When tetragonal TiTaMo2 intermetallic in P4/mmm is calculated with GGA-PBEsol, the ρλ figure of merit for basal-plane transport is 4.845 10⁻¹⁶ Ω m² and the product of resistivity and electron mean free path along the c direction is 4.974 10⁻¹⁶ Ω m².

When Al in P6/mmm is calculated with GGA-PBE, the ρλ figure of merit for basal-plane transport is 4.743 10⁻¹⁶ Ω m² and the product of resistivity and electron mean free path along the c direction is 5.439 10⁻¹⁶ Ω m².

We ran GGA-PBEsol on tetragonal RuIrCuPt intermetallic in P4mm and found that its ρλ figure of merit for basal-plane transport is 6.757 10⁻¹⁶ Ω m² and its product of resistivity and electron mean free path along the c direction is 11.95 10⁻¹⁶ Ω m².

When AgCuRu in P3m1 (on the lattice of AgCuAl) is calculated with GGA-PBEsol, the ρλ figure of merit for basal-plane transport is 6.151 10⁻¹⁶ Ω m² and the product of resistivity and electron mean free path along the c direction is 9.269 10⁻¹⁶ Ω m².

When hexagonal BaLi2 intermetallic in P6/mmm is calculated with GGA-PBE, the ρλ figure of merit for basal-plane transport is 18.43 10⁻¹⁶ Ω m² and the product of resistivity and electron mean free path along the c direction is 30.56 10⁻¹⁶ Ω m².

When trigonal InAuPdSn intermetallic in P3m1 (keeping the InAuNiSn lattice) is calculated with GGA-PBEsol, the ρλ figure of merit for basal-plane transport is 7.669 10⁻¹⁶ Ω m² and the product of resistivity and electron mean free path along the c direction is 15.66 10⁻¹⁶ Ω m².

When tetragonal TaRuCo2 intermetallic in P4/mmm is calculated with GGA-PBE, the ρλ figure of merit for basal-plane transport is 7.320 10⁻¹⁶ Ω m² and the product of resistivity and electron mean free path along the c direction is 5.807 10⁻¹⁶ Ω m².

When tetragonal CuAl3 intermetallic in I4/mmm is calculated with GGA-PBEsol, the ρλ figure of merit for basal-plane transport is 5.955 10⁻¹⁶ Ω m² and the product of resistivity and electron mean free path along the c direction is 6.603 10⁻¹⁶ Ω m².

When NiIn3 in P4/mmm is calculated with GGA-PBE, the ρλ figure of merit for basal-plane transport is 9.406 10⁻¹⁶ Ω m², the product of resistivity and electron mean free path along the c direction is 11.11 10⁻¹⁶ Ω m² and the Voigt-Reuss-Hill Poisson ratio ν_VRH is 0.403.

When α-Hf (P = 3 GPa) is calculated with GGA-PBEsol, the ρλ figure of merit for basal-plane transport is 15.01 10⁻¹⁶ Ω m² and the product of resistivity and electron mean free path along the c direction is 10.99 10⁻¹⁶ Ω m².

We ran GGA-PBE on hcp Sc in P63/mmc and found that its ρλ figure of merit for basal-plane transport is 14.11 10⁻¹⁶ Ω m² and its product of resistivity and electron mean free path along the c direction is 5.252 10⁻¹⁶ Ω m².

We ran GGA-PBEsol on tetragonal CoRhNiAl3 intermetallic in P4mm and found that its ρλ figure of merit for basal-plane transport is 11.61 10⁻¹⁶ Ω m² and its product of resistivity and electron mean free path along the c direction is 14.09 10⁻¹⁶ Ω m².

We ran GGA-PBE on hcp Mg and found that its ρλ figure of merit for basal-plane transport is 9.928 10⁻¹⁶ Ω m² and its product of resistivity and electron mean free path along the c direction is 8.858 10⁻¹⁶ Ω m².

We ran GGA-PBE on trigonal AuAg2In intermetallic in P3m1 and found that its ρλ figure of merit for basal-plane transport is 12.05 10⁻¹⁶ Ω m² and its product of resistivity and electron mean free path along the c direction is 12.87 10⁻¹⁶ Ω m².

When NiAs-type PtSb is calculated with GGA-PBEsol, the ρλ figure of merit for basal-plane transport is 10.18 10⁻¹⁶ Ω m² and the product of resistivity and electron mean free path along the c direction is 11.32 10⁻¹⁶ Ω m².

We ran GGA-PBE on tetragonal ZrGa3 intermetallic in I4/mmm and found that its ρλ figure of merit for basal-plane transport is 15.01 10⁻¹⁶ Ω m² and its product of resistivity and electron mean free path along the c direction is 16.59 10⁻¹⁶ Ω m².